## the gas-phase dissociative ionization e⁻ + Se(SiMe3) → Se + SiMe3⁺ + 2 e⁻
CCSD(T)//ωB97X-D3(BJ) results
remark: not checked against measurements
thermochemical threshold E_th(0 K): 9.65 eV

## amorphous InGaZnO4 (cooled at 270 K/ps), O atom (neighbours Ga at 1.82 Å (which has 3 O), Zn at 1.95 Å (4 O), In at 2.18 Å (6 O); 2.9 Å from the defect) at interstitial H (charge -1; as H on metal; nearest metals Ga at 1.6 Å, Ga at 2.3 Å, In at 2.5 Å, Ga at 3.0 Å and Ga at 3.2 Å)
r2SCAN meta-GGA results
remark: not checked against measurements; a learned potential made the glass; usually not the lowest form at this charge; without the cell's charged background, about 0.2 eV higher per unit of positive charge; with the core hole its sign may differ
initial-state O 1s core-level binding energy shift relative to the O average in the defect-free film: -0.27 eV
initial-state O 1s core-level shift (CLS) from the same atom's binding energy in the pristine structure: -0.56 eV

## InMe3 adsorbed on amorphous Si3N4 with 4.3 NH2 and 4.3 NH per nm², coverage 0.86 × 10¹⁴ cm⁻², molecular state
rev-vdW-DF2//r2SCAN+rVV10 results
remark: not checked against measurements; one small patch, and a learned potential made the glass; the surface is metastable, as it has a lower form; at best metastable, as a reacted form is lower in r2SCAN+rVV10
energy of adsorption, negative when adsorption is favorable: -1.04 eV

## bcc Mo Σ19 (116)[1-10] symmetric tilt grain boundary containing Si, one solute per 0.61 nm² of boundary area
RPBE results
remark: only its sign in r2SCAN was checked against measurements
Rice-Wang change in work of separation per solute atom, solute at its most stable site on either fracture surface (negative if embrittling): -0.08 eV

## bcc Ta, Cu_Ta center
DFT (PBEsol) results
remark: this method missed its lab check
isotropic elastic dipole (positive for lattice expansion): -6.8 eV

## a-HfO2 surface, no adsorbates, ligand transfer O* + COF2 → O-COF* + F*, which hands F to a top Hf atom (originally bonded to 5 O), 1.19 nm^2 surface supercell
HSE06-D3(BJ)//r2SCAN+rVV10 results
remark: not checked against measurements; one patch of a glass that a learned potential made
E_a from the adsorbed state: 0.09 eV
transition-state energy relative to the separated reactants: -2.06 eV
barrier height for the reverse reaction: 1.11 eV

## aqueous-phase [Fe(C3H4N2)(OH)(H2O)4]+, octahedral, quintet, ligand bound by 1 ring N, protonated at ring N; ligand, in any protonation state: pyrazole
B3LYP-D4/C-PCM with no outer waters results
distance from the most positive H to its bonded O atom: 0.971 Å
zero point energy E_ZP: 473.6 kJ/mol
coordination number of iron: 6

## non-crystalline In-Zn oxide of metal composition In:Zn = 1:5, Zn atom (neighbours O at 1.91, 1.92 and 1.95 Å; nearest metal Zn at 2.69 Å; 2.02 Å from the defect) at an O vacancy (charge +1; the missing O was bonded to 1 In and 4 Zn; nearest metals Zn at 2.0 Å, Zn at 2.0 Å, Zn at 2.0 Å, In at 2.5 Å and Zn at 2.7 Å)
HSE06 on r2SCAN geometries results
remark: a learned potential made the glass; it may ionize in a larger cell; this form is never the stable one in HSE06
integrated s spin density within the atom's PAW sphere: 0.028 electrons
p-electron spin moment of the atom within its PAW sphere: 0.037 electrons
d spin density integrated over the atom's PAW sphere: 0.008 electrons

## non-crystalline In-Zn oxide of metal composition In:Zn = 1:1, Zn atom (bonded to 4 O; 3.53 Å from the defect) at interstitial H (charge -1; as H on metal; nearest metals Zn at 1.7 Å, In at 1.9 Å, Zn at 2.5 Å, Zn at 3.2 Å and In at 3.3 Å)
r2SCAN meta-GGA results
remark: not checked against measurements; a learned potential made the glass; usually not the lowest form at this charge; without the cell's charged background, about 0.2 eV higher per unit of positive charge; with the core hole its sign may differ
initial-state Zn 1s core-level binding energy shift relative to the Zn average in the defect-free film: 0.14 eV
initial-state Zn 1s core-level shift (CLS) from the same atom's binding energy in the pristine structure: 0.07 eV

## single Fe atom on suspended single-layer 1T-PtS2 with one V_S in the top face
HSE06+rVV10 on r2SCAN+rVV10 geometries results
remark: the same calculation in r2SCAN+rVV10 missed its lab check; a lower state that displaces an atom of the sheet isn't counted
E_sheet + E_free atom − E_sheet+atom at the most stable site: 3.73 eV
relative energy of the deepest site (zero: adatom on pristine sheet): -2.15 eV

## amorphous SiO2 with 4.1 OH per nm², reaction O-H* + HfCl4 → O-HfCl3* + HCl at a full inhibitor layer of 1,3-dimethylimidazol-2-ylidene (bound by IMe + H* → C5H9N2*; 0.7 per nm²), 1.45 nm² cell, gas at 10 Pa
transition-state theory on r2SCAN+rVV10 results
remark: not checked against measurements; one patch of a glass that a learned potential made; the slab has a lower form; with estimated vibrations
log10 of the site-normalised net rate (s⁻¹) at 150 °C, parallel reactions not considered: 3.2
log10 of the site-normalised net rate (s⁻¹) at 250 °C, parallel reactions not considered: 4.1
log10 of the site-normalised net rate (s⁻¹) at 350 °C, parallel reactions not considered: 4.1

## gas-phase reaction Ge2H6 + NH3 → GeH3(NH2) + GeH4
CCSD(T)//PBE0-D3(BJ) results
remark: not checked against measurements; the barrier from the reactants' complex may be much higher
enthalpy of activation, ΔH‡, at T = 298 K for a single step, with separated reactants as the zero of enthalpy: 187.2 kJ/mol

## diamond cubic Si (Fd-3m), Ge on Si's site next to interstitial Cu, charge +1, atom: Ge with 4 Si at 2.39 to 2.44 Å and 1 Cu at 2.78 Å, part of the defect
r2SCAN ΔSCF results
remark: such values missed their lab check; one k-point can split like atoms by about 0.3 eV
Ge 2p BE shift referenced to the germanium-on-silicon defect with charge 0: 0.41 eV
initial-state term of ΔE_B(Ge 2p) (reference: Ge on the Si site, defect charge 0): 0.44 eV
core-hole screening contribution to the Ge 2p binding-energy shift with respect to substitutional Ge_Si with charge 0: -0.03 eV

## 4H-SiC, V_C-B_C associate, lowest-energy configuration for each charge state
r2SCAN meta-GGA results
remark: not checked against measurements
trap level E_t − E_v (1+/0): 1.54 eV
shift per unit pressure of the (+1/0) defect level measured from the valence band edge, E_T − E_V: -5 meV/GPa
pressure coefficient of E_C − ε(+1/0): 8 meV/GPa

## CH2F2 adsorbed on bare TiN(100), coverage 0.86 per nm², intact
rev-vdW-DF2 results
remark: the same calculation in r2SCAN+rVV10 missed its lab check; the program warned about an electronic state
energy of adsorption, negative when adsorption is favorable: -0.36 eV

## gas-phase reaction SiF3(NiPr2) → SiF3 + NiPr2
CCSD(T)//PBE0-D3(BJ) results
remark: not checked against measurements
bond dissociation enthalpy at 298 K: 441.2 kJ/mol

## NbS (No. 187), at the r2SCAN equilibrium geometry
r2SCAN + Boltzmann transport with a constant mean free path results
remark: this method missed its lab check
1/(e·abs(mean R_H)) at 295 K: 6.58 ×10²² cm⁻³
μ_H/λ at 295 K (mean free path λ in nm): 1.15 cm2/V·s

## reaction AlH2* + CuCl* → AlH2Cl* + Cu* on Cu(111)
rev-vdW-DF2 results
remark: the saddle is only one stage's, and another may be higher; DFT didn't follow the whole path
d_TS(Cu-Cl), breaking bond: 2.09 Å
d(Al–Cl) at the transition state for the incipient bond: 3.96 Å
ν_imag of the transition state (magnitude, slab frozen): 34 cm-1
net Bader charge of the adsorbate at the transition state: 0.26 e
ZPE correction to E_a,fwd: 0.00 eV

## bare Ir(111) slab, Pt atom (bonded to 6 C) of intact adsorbed Pt(MeCp)Me3, 0.98 nm⁻² coverage
r2SCAN on r2SCAN+rVV10 geometries results
remark: a charge-transfer final state, so the main line may lie higher
QTAIM charge of Pt in the presence of the core hole, including the hole's charge: 0.45 e
screening electrons gained by the adsorbate with the core hole (Bader count, which overstates charge transfer): 0.95

## amorphous Ta2O5 with 4.7 OH/nm², reaction MoCl5 → MoCl4* + Cl* at a full inhibitor layer of acetic acid (bound by AcOH + OH* → C2H3O2* + H2O; 3.9 per nm²), less one molecule per cell,, simulation cell cross-section 1.27 nm²
r2SCAN+rVV10 results
remark: one patch of a glass that a learned potential made; the slab has a lower form
atoms-in-molecules (AIM) charge of the reacting Ta atom at the transition state: 2.99 e
atoms-in-molecules (AIM) charge of the reacting O atom at the transition state: -1.25 e
atoms-in-molecules (AIM) charge of the reacting Mo atom at the transition state: 2.10 e
atoms-in-molecules (AIM) charge of the reacting Cl atom at the transition state: -0.52 e

## Pt (No. 225), Ti_Pt center
RPBE results
remark: the same calculation in PBEsol missed its lab check
isotropic elastic dipole (positive for lattice expansion): -1.2 eV

## gas-phase silylation Ti(N(CH3)2)3Cp + SiH4 → Ti(N(CH3)2)3(SiH3) + CpH
PW6B95-D3(BJ)//ωB97X-D3(BJ) results
remark: not checked against measurements
enthalpy of reaction at 298 K: 138.4 kJ/mol

## single Cu adatom at a B step (with a triangular microfacet) of fcc Co(111)
r2SCAN+rVV10 results
remark: this method missed its lab check on metal adatoms
adsorption energy of the adatom attached to the step from the lower terrace, free-atom reference (negative = bound): -3.964 eV

## NiSi (Pmmn), r2SCAN structure, axes a < b < c
LAK results
mean Fermi velocity v_F: 7.09 ×10⁵ m/s